According to G₀W₀@r2SCAN, HfTaC2 (P4/mmm, No. 123) has a hot-electron lifetime at 2 eV (G0W0) of 9.2 fs, an electron IMFP at 2 eV (G0W0) of 8.0 nm, an electron IMFP at 5 eV (G0W0) of 1.4 nm, an inelastic lifetime τ of 2 eV holes in the G0W0 approximation of 16.3 fs and an inelastic mean free path (IMFP) of 2 eV holes from G₀W₀ of 13.0 nm. At the G₀W₀@r2SCAN level, AuCu3-type ScGa3 shows a hot-electron lifetime at 2 eV (G0W0) of 11.9 fs, an electron IMFP at 2 eV (G0W0) of 6.5 nm, an electron IMFP at 5 eV (G0W0) of 1.3 nm, an inelastic lifetime τ of 2 eV holes in the G0W0 approximation of 10.5 fs and an inelastic mean free path (IMFP) of 2 eV holes from G₀W₀ of 9.5 nm. According to G₀W₀@r2SCAN, Cu3In (Fm-3m, No. 225) (start: r²SCAN) has a hot-electron lifetime at 2 eV (G0W0) of 24.5 fs, an electron IMFP at 2 eV (G0W0) of 31.1 nm, an inelastic lifetime τ of 2 eV holes in the G0W0 approximation of 23.6 fs, an inelastic mean free path (IMFP) of 2 eV holes from G₀W₀ of 10.5 nm and an electron IMFP at 5 eV (G0W0) of 6.1 nm. At the G₀W₀@r2SCAN level, PdGe (Cmcm) shows a hot-electron lifetime at 2 eV (G0W0) of 14.1 fs, an electron IMFP at 2 eV (G0W0) of 13.4 nm, an electron IMFP at 5 eV (G0W0) of 1.8 nm, an inelastic lifetime τ of 2 eV holes in the G0W0 approximation of 12.7 fs and an inelastic mean free path (IMFP) of 2 eV holes from G₀W₀ of 4.7 nm. At the G₀W₀@r2SCAN level, TlTiSe2 (P6_3/mmc, No. 194) (start: r²SCAN) shows a hot-electron lifetime at 2 eV (G0W0) of 2.1 fs, an electron IMFP at 2 eV (G0W0) of 0.9 nm, an inelastic lifetime τ of 2 eV holes in the G0W0 approximation of 9.4 fs, an inelastic mean free path (IMFP) of 2 eV holes from G₀W₀ of 4.6 nm and an electron IMFP at 5 eV (G0W0) of 0.7 nm. According to G₀W₀@r2SCAN, Sn2As3 (R-3m) has a hot-electron lifetime at 2 eV (G0W0) of 7.9 fs, an electron IMFP at 2 eV (G0W0) of 8.8 nm, an electron IMFP at 5 eV (G0W0) of 2.2 nm, an inelastic lifetime τ of 2 eV holes in the G0W0 approximation of 10.7 fs and an inelastic mean free path (IMFP) of 2 eV holes from G₀W₀ of 9.8 nm. At the G₀W₀@r2SCAN level, rock-salt BiSe shows a hot-electron lifetime at 2 eV (G0W0) of 3.3 fs, an electron IMFP at 2 eV (G0W0) of 4.2 nm, an electron IMFP at 5 eV (G0W0) of 2.5 nm, an inelastic lifetime τ of 2 eV holes in the G0W0 approximation of 20.8 fs and an inelastic mean free path (IMFP) of 2 eV holes from G₀W₀ of 10.5 nm. According to G₀W₀@r2SCAN, HfSe (P4/nmm, No. 129) has a hot-electron lifetime at 2 eV (G0W0) of 4.4 fs, an electron IMFP at 2 eV (G0W0) of 2.9 nm, an electron IMFP at 5 eV (G0W0) of 0.9 nm, an inelastic lifetime τ of 2 eV holes in the G0W0 approximation of 5.4 fs and an inelastic mean free path (IMFP) of 2 eV holes from G₀W₀ of 1.3 nm. According to G₀W₀@r2SCAN, Ga2SnBi2 (I4/mmm, No. 139) has a hot-electron lifetime at 2 eV (G0W0) of 9.7 fs, an electron IMFP at 2 eV (G0W0) of 9.6 nm, an electron IMFP at 5 eV (G0W0) of 1.7 nm, an inelastic lifetime τ of 2 eV holes in the G0W0 approximation of 6.8 fs and an inelastic mean free path (IMFP) of 2 eV holes from G₀W₀ of 6.7 nm. At the G₀W₀@r2SCAN level, Cu2Ag2Sn (R-3m) shows a hot-electron lifetime at 2 eV (G0W0) of 21.9 fs, an electron IMFP at 2 eV (G0W0) of 19.7 nm, an electron IMFP at 5 eV (G0W0) of 4.4 nm, an inelastic lifetime τ of 2 eV holes in the G0W0 approximation of 24.1 fs and an inelastic mean free path (IMFP) of 2 eV holes from G₀W₀ of 11.4 nm. At the G₀W₀@r2SCAN level, Pd4Pt2B (Fddd) shows a hot-electron lifetime at 2 eV (G0W0) of 8.5 fs, an electron IMFP at 2 eV (G0W0) of 6.1 nm, an electron IMFP at 5 eV (G0W0) of 1.2 nm, an inelastic lifetime τ of 2 eV holes in the G0W0 approximation of 2.3 fs and an inelastic mean free path (IMFP) of 2 eV holes from G₀W₀ of 0.5 nm. At the G₀W₀@r2SCAN level, Ti2Ni2Cd (P4/mbm, No. 127) shows a hot-electron lifetime at 2 eV (G0W0) of 4.0 fs, an electron IMFP at 2 eV (G0W0) of 0.6 nm, an electron IMFP at 5 eV (G0W0) of 0.6 nm, an inelastic lifetime τ of 2 eV holes in the G0W0 approximation of 7.2 fs and an inelastic mean free path (IMFP) of 2 eV holes from G₀W₀ of 0.8 nm.